r2SCAN+rVV10 predicts that PuAg$_{3}$Cl$_{8}$ (space group C2/m, #12) has a mean atomic volume of 25 A^3/atom. DFT-r2SCAN gives NiSbP (space group P2$_{1}$/c, #14) a calculated energy gap of 0.0 eV. r2SCAN shifted to the HSE06 gap predicts that OsNa$_{6}$O$_{6}$ (space group R$\bar{3}$, #148) has a refractive index perpendicular to the c axis at 589 nm of 1.22 and a refractive index n$_{c}$ at 589 nm of 1.88. DFT-r2SCAN gives Na$_{2}$LuC$_{2}$O$_{6}$F (space group C2/c, #15) a CBM effective mass of 3.50 m_0.